Computed values

formula & system & method & remark & log10 of the relative uptake rate on Cu(111) versus SiO2 at 150 °C & log10 of the relative uptake rate on Cu(111) versus SiO2 at 250 °C & log10 of the relative uptake rate on Cu(111) versus SiO2 at 350 °C \\
\hline
clean Cu(111) compared with amorphous SiO2 with an OH density of 4.1 nm⁻² & initial uptake of (cyclopentadienyl)tris(dimethylamido)hafnium after the inhibitor pyrrole (100 Pa; a layer with a one-molecule gap in each cell wherever it stays), gas-phase precursor at a pressure of 10 Pa & transition-state theory on rev-vdW-DF2//r2SCAN+rVV10 (no better than guessing on published processes) & this method missed its lab check on sticking probabilities; first steps on ideal surfaces, not a film's selectivity; one patch of a glass that a learned potential made; the slab has a lower form; this approach missed its lab check on selectivity; uptake on Cu(111) is rough; uptake on SiO2 is rough & -1.6 & -2.5 & -3.1 \\